{"formula": "tricarbonyl(1,3-cyclohexadiene)ruthenium adsorbed on bare monoclinic WO3(001)", "case": "molecular adsorption, coverage 0.92 nm⁻²", "xc": "r²SCAN+rVV10", "net Bader charge of the adsorbate [e]": 0.05, "vacuum energy level shift on adsorption [eV]": -1.15}
{"formula": "the reaction HCHO* → HCO* + H* on Ir(111)", "xc": "harmonic transition-state theory on optB88-vdW//rev-vdW-DF2", "remark": "the same calculation in rev-vdW-DF2 missed its lab check on barriers; the saddle is mainly another motion than the bond's breaking", "log10 of the rate constant of the forward reaction in s⁻¹ at 200 °C": 11.4, "log10 of the rate constant of the forward reaction in s⁻¹ at 300 °C": 11.7, "log10 of the rate constant of the forward reaction in s⁻¹ at 400 °C": 11.9, "log10 of the reverse rate constant in s⁻¹ at 300 °C, per site at unit coverages": 4.8, "log10 γ at 300 °C, γ = reaction probability per gas-surface collision": 0.0}
{"formula": "C-type scandium(III) oxide", "case": "Mo_Sc, lattice site of multiplicity 8 and Wyckoff letter a, bonded to 6 O, bond lengths averaging 2.12 Å", "xc": "r²SCAN", "remark": "the spin is unsure", "unpaired-spin count for q = +3": 0.0, "unpaired-spin count for q = +2": 1, "unpaired-spin count for q = +1": 2, "unpaired-spin count for q = 0": 3, "unpaired-spin count for q = -1": 2, "on-site magnetic moment of Mo in the +2 charge state, integrated over the PAW sphere [μB]": 0.82}
{"formula": "amorphous In-Ga-Zn-O (In:Ga:Zn = 3:1:1)", "case": "H atom (neighbours In at 1.81 Å (which has 4 O), Ga at 1.85 Å (4 O); nearest O at 2.28 and 2.51 Å) at interstitial H (charge -1; as H on metal; nearest metals In at 1.8 Å, Ga at 1.9 Å, In at 2.8 Å, In at 3.0 Å and In at 3.2 Å)", "xc": "LAK on r²SCAN geometries", "remark": "such values missed their lab check, which had only other elements; a learned potential made the glass; usually not the lowest form at this charge", "²H quadrupole coupling C_Q (eQV_zz/h) [MHz]": 0.062, "EFG asymmetry parameter η": 0.21}
{"formula": "amorphous SiO2 with 4.1 OH per nm²", "case": "reaction O-H* + RuO4 → O-RuO3(OH)* at a full inhibitor layer of butylphosphonic acid (bound by BuPO3H2 + OH* → PC4H10O3* + H2O; 3.4 per nm²), 1.45 nm² cell", "xc": "r²SCAN+rVV10", "remark": "not checked against measurements; one patch of a glass that a learned potential made; the slab has a lower form", "ΔETS (vs. separated reactants) [eV]": 1.37, "ΔE‡ (from the adsorbed state) [eV]": 2.09, "TS energy on the inhibited surface relative to that on the uninhibited surface, each at its best site [eV]": 0.74, "ΔEr for forming the adsorbed products from the non-interacting reactants [eV]": 1.35}
{"formula": "LaPtSi₂", "sg": "Cmcm", "case": "r²SCAN meta-GGA geometry, axes labelled b, a, c from longest to shortest", "xc": "LAK + Boltzmann transport with a constant relaxation time", "remark": "the same calculation in r2SCAN missed its lab check on Hall coefficients for a constant mean free path; so anisotropic that a polycrystal's value can lie far from the mean", "ordinary Hall coefficient R0 at 295 K in a weak field parallel to a (negative for electron-like carriers) [×10⁻¹⁰ m³/C]": 3.05, "weak-field ordinary Hall coefficient at 295 K with the magnetic field along the b axis [×10⁻¹⁰ m³/C]": 1.22, "295 K low-field ordinary Hall coefficient (B along c, electrons negative, holes positive) [×10⁻¹⁰ m³/C]": 3.22, "ordinary Hall effect (OHE) coefficient averaged over orientations at 295 K (weak field, negative for electrons) [×10⁻¹⁰ m³/C]": 2.49}
{"formula": "gas-phase SnOF fragmenting into SnO and atomic fluorine", "xc": "ωB97M-V//ωB97X-D3(BJ)", "remark": "not checked against measurements", "BDE(0 K) [eV]": 3.12}
{"formula": "amorphous In-Ga-Zn oxide (In:Ga:Zn = 1:4:1)", "case": "Ga atom (bonded to 4 O; 3.90 Å from the defect) at interstitial H (charge -1; as a hydroxyl; nearest metals Ga at 2.4 Å, Ga at 2.5 Å, In at 2.6 Å, Ga at 2.7 Å and In at 2.9 Å)", "xc": "r²SCAN", "remark": "such values missed their lab check; a learned potential made the glass; metals trap two of the electrons, and in HSE06 such forms are almost never as stable as charge +1; includes a lasting rearrangement of the glass", "⁷¹Ga quadrupolar coupling constant C_Q [MHz]": 21.7, "EFG asymmetry parameter η": 0.48}
{"formula": "monoclinic HfO2", "sg": "P21/c", "case": "Ba on Hf's site next to interstitial H, charge -1, C1 symmetry", "xc": "RPBE at r²SCAN's lattice", "H–O bond length at the defect [Å]": 0.979, "d(H···O) from the defect H to the closest acceptor it faces [Å]": 1.914}
{"formula": "Ta₅P₃", "sg": "Pnma", "xc": "rev-vdW-DF2", "remark": "not checked against measurements", "free energy of formation from the elements (solid Ta + black phosphorus) at 200 °C, harmonic approximation [eV/atom]": -0.746, "free energy of formation from the elements (solid Ta + black phosphorus) at 300 °C, harmonic approximation [eV/atom]": -0.741, "free energy of formation from the elements (solid Ta + black phosphorus) at 400 °C, harmonic approximation [eV/atom]": -0.736}
{"formula": "1T-hafnium(IV) sulfide", "case": "Siᵢ", "xc": "r²SCAN+rVV10", "remark": "the guest may have taken a host atom's site", "Q_Bader(Si), q = +4 [e]": 2.62, "Q_Bader(Si), q = +2 [e]": 1.62}
{"formula": "RuFCl₃⁺ → RuCl₃⁺ + F (gas phase)", "xc": "ωB97M-V//ωB97X-D3(BJ)", "remark": "not checked against measurements", "dissociation energy (T = 0 K) [eV]": 2.84}
{"formula": "bilayer of α-In2Se3-type In2S3 (fourfold side down) midway between AbBcA BaAcB and AbBcA CbBaC stacking", "case": "atomic planes listed from the bottom, A/B/C for anions and a/b/c for cations", "xc": "optB86b-vdW", "remark": "not checked against measurements; rough, as the gap is nearly or fully closed; a layer's own planes slip at some shifts, so it may keep its form only by symmetry; sensitive to the choice of valence shells", "energy relative to AbBcA BaAcB stacking [meV per unit cell]": 21.34, "interlayer distance between facing atomic planes [Å]": 3.058}
{"formula": "amorphous gallium-zinc oxide (5:1 Ga:Zn)", "case": "Ga atom (bonded to 5 O; 3.99 Å from the defect) at an O vacancy holding one H (charge +1; as H on metal; the missing O was bonded to 3 Ga; nearest metals Ga at 1.8 Å, Ga at 2.0 Å, Ga at 2.0 Å, Zn at 3.2 Å and Ga at 3.4 Å)", "xc": "r²SCAN", "remark": "such values missed their lab check; a learned potential made the glass; includes a lasting rearrangement of the glass", "⁷¹Ga quadrupolar coupling constant C_Q [MHz]": 19.6, "EFG asymmetry parameter η": 0.22}
{"formula": "a-InGaZnO₄ obtained at a quenching rate of 3 K ps⁻¹", "case": "O atom (bonded to 2 Ga and 1 Zn; to 2 Ga and 2 Zn without the defect; 2.79 Å from the defect) at an O vacancy (charge +2; the missing O was bonded to 2 In, 1 Ga and 1 Zn; nearest metals In at 2.4 Å, In at 2.5 Å, Zn at 2.5 Å, Ga at 2.9 Å and Ga at 3.4 Å)", "xc": "LAK on r²SCAN geometries", "remark": "such values missed their lab check; a learned potential made the glass", "¹⁷O C_Q [MHz]": 5.53}
{"formula": "the gas-phase dissociative ionization e⁻ + NClBr2 → NClBr + Br⁺ + 2 e⁻", "xc": "B2GP-PLYP-D3(BJ)//ωB97X-D3(BJ)", "remark": "not checked against measurements", "thermochemical threshold at 0 K [eV]": 12.75}